Simulation summary

freestanding (100)-oriented tetragonal ZrO2 (P42/nmc) thin film with a thickness of 12 cation layers, indexed with a = 3.6 Å, b = 3.6 Å, c = 5.2 Å, no adsorbates by r2SCAN on r2SCAN+rVV10 geometries (remark: not checked against measurements) => surface energy σ (mean of both faces) 1.38 J/m2, ΔE_tot w.r.t. the bulk P21/c phase 347.4 meV per cation, relative energy of the parent bulk polymorph, referenced to bulk monoclinic P21/c 79.8 meV per cation, vacuum-level difference ΔE_vac between the two sides (absolute value) 0.01 eV
freestanding (101)-oriented tetragonal HfO2 (P42/nmc) thin film with a thickness of 6 cation layers, indexed with a = 3.6 Å, b = 3.6 Å, c = 5.2 Å, no adsorbates by LDA on r2SCAN+rVV10 geometries (remark: not checked against measurements) => surface energy σ (mean of both faces) 1.47 J/m2, ΔE_tot w.r.t. the bulk P21/c phase 457.3 meV per cation, relative energy of the parent bulk polymorph, referenced to bulk monoclinic P21/c 114.6 meV per cation, vacuum-level difference ΔE_vac between the two sides (absolute value) 0.00 eV
slab model of the monoclinic Hf0.5Zr0.5O2 (010) surface (P21/c, free-standing, 6 cation layers), Hf/Zr alternating plane by plane, after adsorption of 1 H2O per side per 27 Å² cell by r2SCAN+rVV10 (remark: this method missed its lab check) => surface energy σ (mean of both faces, relative to the crystal and free H2O at 0 K) 0.79 J/m2, binding energy per adsorbed H2O relative to the pristine film (negative for favorable binding) -1.488 eV